gas-phase dissociative ionization e⁻ + GeH2(iBu) → GeH(iBu) + H⁺ + 2 e⁻ | CCSD(T)//ωB97X-D3(BJ) (remark: not checked against measurements) | thermochemical threshold at 0 K 15.99 eV
gas-phase dissociative ionization e⁻ + SnCl4(NCMe) → SnCl4⁺ + MeCN + 2 e⁻, NCMe: acetonitrile | B2GP-PLYP-D3(BJ)//ωB97X-D3(BJ) (remark: not checked against measurements) | thermochemical threshold at 0 K 11.56 eV
the gas-phase ion-pair formation e⁻ + SiFCl2Br → SiFCl2⁺ + Br⁻ + e⁻ | PBE0-D3(BJ)//ωB97X-D3(BJ) (remark: not checked against measurements) | thermochemical threshold at 0 K 8.95 eV
electron-induced heterolytic cleavage of gas-phase PbF into the Pb cation and the F anion | CCSD(T)//ωB97X-D3(BJ) (remark: not checked against measurements) | thermochemical threshold at 0 K 7.75 eV
gas-phase dissociative ionization e⁻ + Ga(NHMe) → Ga⁺ + NHMe + 2 e⁻ | r2SCAN-D4//ωB97X-D3(BJ) (remark: not checked against measurements) | thermochemical threshold at 0 K 9.37 eV
gas-phase dissociative ionization e⁻ + InMe2(O2CH) → InMe2⁺ + O2CH + 2 e⁻ | PBE0-D3(BJ)//ωB97X-D3(BJ) (remark: not checked against measurements) | thermochemical threshold at 0 K 10.27 eV
gas-phase EI fragmentation FeO(OH)2 + e⁻ → [Fe(OH)2]⁺ + O + 2e⁻ | ωB97M-V//ωB97X-D3(BJ) (remark: not checked against measurements; the double hybrid and the other functionals disagree) | thermochemical threshold at 0 K 11.65 eV
gas-phase dissociative attachment (e + Ir(OAc)2 → OAc⁻ + Ir(OAc)) | B2GP-PLYP-D3(BJ)//ωB97X-D3(BJ) (remark: not checked against measurements; a ground state's spin is unsure) | thermochemical threshold at 0 K 1.93 eV
gas-phase EI fragmentation GaFBr2 + e⁻ → [GaFBr]⁺ + Br + 2e⁻ | r2SCAN-D4//ωB97X-D3(BJ) (remark: not checked against measurements) | thermochemical threshold at 0 K 12.06 eV
gas-phase EI fragmentation RuOBr3 + e⁻ → [RuOBr2]⁺ + Br + 2e⁻ | B2GP-PLYP-D3(BJ)//ωB97X-D3(BJ) (remark: not checked against measurements; spin-contaminated) | thermochemical threshold at 0 K 11.42 eV
gas-phase dissociative ionization e⁻ + VO(OMe) → V(OMe)⁺ + O + 2 e⁻ | PBE0-D3(BJ)//ωB97X-D3(BJ) (remark: not checked against measurements) | thermochemical threshold at 0 K 12.67 eV
the gas-phase dissociative ionization e⁻ + MoMeF5 → MoF5 + CH3⁺ + 2 e⁻ | ωB97M-V//ωB97X-D3(BJ) (remark: not checked against measurements) | thermochemical threshold at 0 K 10.71 eV
gas-phase dissociative electron attachment e⁻ + TiEtCl3 → TiCl3 + C2H5⁻ | B2GP-PLYP-D3(BJ)//ωB97X-D3(BJ) (remark: not checked against measurements) | thermochemical threshold at 0 K 2.58 eV
gas-phase dissociative ionization e⁻ + Mo(NtBu)2Me2 → Mo(NtBu)2Me⁺ + CH3 + 2 e⁻ | PBE0-D3(BJ)//ωB97X-D3(BJ) (remark: not checked against measurements) | thermochemical threshold at 0 K 9.34 eV
gas-phase dissociative ionization e⁻ + GaMe2(hfac) → GaMe(hfac)⁺ + CH3 + 2 e⁻, hfac: hexafluoroacetylacetonato | ωB97M-V//ωB97X-D3(BJ) (remark: not checked against measurements) | thermochemical threshold at 0 K 9.69 eV
gas-phase dissociative electron attachment e⁻ + GeMe3(OMe) → GeMe2(OMe) + CH3⁻ | PBE0-D3(BJ)//ωB97X-D3(BJ) (remark: not checked against measurements) | thermochemical threshold at 0 K 3.38 eV
gas-phase dissociative electron attachment e⁻ + Sb(vinyl)2 → Sb(vinyl)⁻ + C2H3 | PBE0-D3(BJ)//ωB97X-D3(BJ) (remark: not checked against measurements) | thermochemical threshold at 0 K 1.53 eV
gas-phase ion-pair formation e⁻ + iPr-amd → (CH3)2CHNCNCH(CH3)2⁺ + CH3⁻ + e⁻, parent molecule: the neutral radical of the N,N'-diisopropylacetamidinato ligand | PBE0-D3(BJ)//ωB97X-D3(BJ) (remark: not checked against measurements) | thermochemical threshold at 0 K 9.36 eV
ion-pair production in the gas phase (e + TaO2I → TaOI⁺ + O⁻ + e) | r2SCAN-D4//ωB97X-D3(BJ) (remark: not checked against measurements) | thermochemical threshold at 0 K 13.27 eV
gas-phase dissociative electron attachment e⁻ + SnMe3(OMe) → SnMe3 + OCH3⁻ | PBE0-D3(BJ)//ωB97X-D3(BJ) (remark: not checked against measurements) | thermochemical threshold at 0 K 1.93 eV
the gas-phase dissociative electron attachment e⁻ + SnF4(PH3) → SnF3(PH3)⁻ (as loosely held pieces) + F | B2GP-PLYP-D3(BJ)//ωB97X-D3(BJ) (remark: not checked against measurements) | thermochemical threshold at 0 K 0.72 eV
the gas-phase dissociative ionization e⁻ + Ru(iPrCp)2 → Ru(iPrCp) + iPrCp⁺ (rearranged) + 2 e⁻ | B2GP-PLYP-D3(BJ)//ωB97X-D3(BJ) (remark: not checked against measurements) | thermochemical threshold at 0 K 13.39 eV
the gas-phase dissociative electron attachment e⁻ + Cd(OH) → Cd + OH⁻ | ωB97M-V//ωB97X-D3(BJ) (remark: not checked against measurements) | thermochemical threshold at 0 K -0.30 eV
gas-phase dissociative ionization e⁻ + 1,4-C6H4F2 → C6H4F⁺ (SMILES Fc1cc[c]cc1) + F + 2 e⁻, parent molecule: 1,4-difluorobenzene | CCSD(T)//ωB97X-D3(BJ) | thermochemical threshold at 0 K 13.99 eV
ion-pair production in the gas phase (e + SnCl3(OAc) → SnCl2(OAc)⁺ + Cl⁻ + e) | PBE0-D3(BJ)//ωB97X-D3(BJ) (remark: not checked against measurements) | thermochemical threshold at 0 K 7.56 eV
ion-pair production in the gas phase (e + ReOBr → ReBr⁺ + O⁻ + e) | ωB97M-V//ωB97X-D3(BJ) (remark: not checked against measurements; includes a large, rough spin-orbit shift) | thermochemical threshold at 0 K 12.88 eV
the gas-phase dissociative electron attachment e⁻ + TiF → Ti⁻ + F | r2SCAN-D4//ωB97X-D3(BJ) (remark: not checked against measurements) | thermochemical threshold at 0 K 5.74 eV
gas-phase dissociative ionization e⁻ + Si(CH2Ph)Cl3 → Si(CH2Ph)Cl2 + Cl⁺ + 2 e⁻ | r2SCAN-D4//ωB97X-D3(BJ) (remark: not checked against measurements) | thermochemical threshold at 0 K 17.68 eV
appearance of Ge⁺ from gas-phase GeN under electron impact (co-products: N + 2 e⁻), parent molecule: germanium mononitride | CCSD(T)//ωB97X-D3(BJ) (remark: not checked against measurements) | thermochemical threshold at 0 K 11.23 eV
gas-phase dissociative ionization e⁻ + MoCp2Cl → MoCpCl + Cp⁺ + 2 e⁻ | ωB97M-V//ωB97X-D3(BJ) (remark: not checked against measurements) | thermochemical threshold at 0 K 11.93 eV
the gas-phase dissociative electron attachment e⁻ + HfCl3Br → HfCl2Br⁻ + Cl | CCSD(T)//ωB97X-D3(BJ) (remark: not checked against measurements) | thermochemical threshold at 0 K 3.73 eV
gas-phase dissociative electron attachment e⁻ + W(tBu)F5 → WF5 + tBu⁻ | B2GP-PLYP-D3(BJ)//ωB97X-D3(BJ) (remark: not checked against measurements) | thermochemical threshold at 0 K 2.02 eV